DFT results

Calculations on H grain-boundary diffusion in fcc Rh along the Σ5 (310)[001] symmetric tilt boundary with RPBE (remark: the same calculation in r2SCAN missed its lab check) yield a segregation energy from its most stable site in bulk Rh (negative if bound) of -0.29 eV.